DFT results

LAK gives a nanosheet of F8SnTi (+2% biaxial strain in its plane) a theoretical lowest direct band-gap energy E_dir of 4.455 eV.

GFN1-xTB (tight binding) gives CGe3PbSi3 (R3m) (at 3 GPa) an average volume per atom of 20.5 Å³ per atom.